DFT results

- Si(001)/SiO2/HfO2 structure with lanthanum incorporated in the gate dielectric, Hf atom (bonded to 6 O at 2.03 to 2.11 Å; 5.3 Å into the amorphous HfO2 from the SiO2/HfO2 interface nearest the channel's lower face) in a stack: HSE06 (remark: one small model of the interface) IAO partial charge on Hf in the ground state 1.52 e
- amorphous HfO2 on amorphous InGaZnO4, Hf atom (bonded to 5 O at 1.94 to 2.12 Å; 2.4 Å from the defect's centre; 1.2 Å into the amorphous HfO2 from the interface) at an O vacancy (charge +2; 1.8 Å into the amorphous HfO2 from the interface) in a stack: HSE06 (remark: one small model of the interface) IAO partial charge on Hf in the ground state 1.55 e
- Hf0.5Zr0.5O2 on SiO2/Si(001), Hf atom (bonded to 5 O at 1.91 to 2.18 Å; 3.5 Å from the defect's centre; 2.8 Å into the amorphous Hf0.5Zr0.5O2 from the SiO2/Hf0.5Zr0.5O2 interface nearest the channel's lower face) at interstitial H (charge +1; 1.0 Å into the amorphous Hf0.5Zr0.5O2 from the SiO2/Hf0.5Zr0.5O2 interface nearest the channel's lower face) in a stack: HSE06 (remark: one small model of the interface) IAO partial charge on Hf in the ground state 1.59 e